Calculated properties

- α-cristobalite SiO2(101) with 4.9 single silanols per nm², band of the Mo-Cl stretch of Cl bonded to Mo (mixed with the skeletal bend at Mo bonded to Cl and three O; one mode per cell) at the reacting site after the step O-SiMe3* + MoO2Cl2 → O-MoO2Cl* + SiMe3Cl (earlier: SiMe3(NMe2) binds at O-H and loses NMe2 as HNMe2), 1.6 nm² cell: r2SCAN+rVV10 (remark: not checked against measurements; the product may have lower forms; less sure, as it couples to atoms that were held) IIR per cell (E ⊥ surface) 26 km/mol